rhombohedral Ca$_2$P (R$\bar{3}$m); r2SCAN+rVV10; V/N 35 Å³/atom
orthorhombic Cs$_2$AuAs (Cmcm), +1.5% biaxial strain in the (001) plane; r²SCAN (remark: without LO-TO splitting); highest optical phonon frequency at Γ 198 cm-1